Calculated properties

tetragonal HfNbIr2 (P4/mmm, tetragonal) by r²SCAN → bulk modulus K 247 GPa
orthorhombic NiIr3 (Imm2, orthorhombic) by r²SCAN → heat of formation 0.04 eV per atom
orthorhombic Sc7InS5 (Cmcm, orthorhombic) by r²SCAN → bulk modulus K 95 GPa
K3MoO(SH)S3 (Pmn21) by r2SCAN+rVV10 → avg. Bader vol. (K) 20.8 Å^3, avg. Bader vol. (Mo) 13.6 Å^3, avg. Bader vol. (O) 16.6 Å^3, avg. Bader vol. (H) 6.3 Å^3, avg. Bader vol. (S) 35.6 Å^3
Mn3Pt4Au (Pmmm) by r²SCAN → mean net atomic charge of Mn from Bader analysis 1.01 e, mean net atomic charge of Pt from Bader analysis -0.69 e, mean net atomic charge of Au from Bader analysis -0.27 e
tetragonal BaTb2PdO5 (P4/mbm, tetragonal) by r²SCAN → mean net atomic charge of Ba from Bader analysis 1.54 e, mean net atomic charge of Tb from Bader analysis 2.15 e, mean net atomic charge of Pd from Bader analysis 0.74 e, mean net atomic charge of O from Bader analysis -1.31 e
Sc3Hf3FeBi2 (P-62m) by r²SCAN → N(E_F) including spin-orbit coupling 0.40 per eV per atom
CaPt (P63/mmc) by r²SCAN → ⟨ε_2^inter⟩ (800–2500 nm) 5.9
tetragonal Ti2AuSi2 (P4/mbm, tetragonal) by r²SCAN → unscreened Drude plasma energy 2.73 eV, minimum principal-axis bare plasma energy ħω_p,min 2.49 eV, energy of the lowest-lying plasmon 17.92 eV, opaque-surface solar absorptance α_sol 48 %, fraction of daylight transmitted by a 10-nm-thick film 26 %, width of the energy range where the principal components of Re ε differ in sign 0.00 eV
monoclinic Na2NpN3 (C2/m, monoclinic) by r²SCAN → electron band mass 13.00 m_e
K11In6Bi9 (P-1) by r2SCAN+rVV10 → avg. Bader vol. (K) 23.9 Å^3, avg. Bader vol. (In) 30.9 Å^3, avg. Bader vol. (Bi) 53.9 Å^3
MgCu5Al2 (P4/mmm) by r²SCAN → bare plasma frequency ω_pl 8.04 eV, rms Fermi velocity ⟨v_F²⟩^(1/2) 11.7 ×10⁵ m/s, ρ_0 × λ 8.99 ×10⁻¹⁶ Ω m², plasma frequency along the direction where it is lowest 7.75 eV, maximum plasma energy ħω_p 8.18 eV, product of bulk resistivity and mean free path (ρ_0λ) along the optimal axis 8.65 ×10⁻¹⁶ Ω m²
Sr4NiTaO8 (Cmmm) by r2SCAN+U → bulk modulus K 128 GPa
tetragonal Pd5AgBi (P4/mmm, tetragonal) by r²SCAN → reflectivity for light of wavelength 450 nm 57 %, reflectivity for light of wavelength 550 nm 60 %, reflectivity for light of wavelength 633 nm 63 %, reflectivity for light of wavelength 650 nm 63 %
triclinic Gd3NbO7 (P-1, triclinic) by r²SCAN → elastic stiffness constant C45 7.0 GPa, elastic stiffness constant C46 -2.0 GPa, elastic stiffness constant C56 4.9 GPa
rhombohedral SrHfP2 (R-3m, rhombohedral) by r²SCAN → cell volume per atom 22.7 Å^3/atom
tetragonal BaMg2ZnSi (I4mm, tetragonal) by r²SCAN → electronic DOS at the Fermi energy 0.37 per eV per atom
Ti2FeB2 (P4/mbm) by r²SCAN → mean net atomic charge of Ti from Bader analysis 1.49 e, mean net atomic charge of Fe from Bader analysis -0.38 e, mean net atomic charge of B from Bader analysis -1.30 e
cubic Ca6Ag16P (Im-3m, cubic) by r²SCAN → reflectivity for light of wavelength 450 nm 60 %, reflectivity for light of wavelength 550 nm 67 %, reflectivity for light of wavelength 633 nm 73 %, reflectivity for light of wavelength 650 nm 74 %
CaMgAu6 (P4/mmm) by r²SCAN → Au–Au nearest-neighbor distance 2.89 Å, shortest Mg–Au bond length 2.89 Å, shortest Ca–Au bond length 2.98 Å
Ba2Au3Zn2 (Cmcm) by r²SCAN → ρ 9.22 g/cm^3
MnCo2NiGa4 (R-3m) by r²SCAN → shear modulus μ 51.0 GPa, Young's modulus 138 GPa, Poisson coefficient 0.35, ρ 8.54 g/cm^3, bulk modulus −V(∂P/∂V) 157 GPa, elastic anisotropy (universal index) 3.3
rhombohedral LiNi2AtO6 (R3, rhombohedral) by r2SCAN+U → N_v at 300 K 1.3e+21 per cm³, splitting between the top valence band and the next same-spin band 0.00 eV, E_VBM − E_VBM(opposite spin) 0.09 eV
tetragonal Ca2LaAu3 (P4/mmm, tetragonal) by r²SCAN → absorption cross section per unit volume of a small sphere in water from 400 to 700 nm 38 μm²/μm³, absorption cross section per unit volume of a small sphere in water from 700 to 1350 nm 4.9 μm²/μm³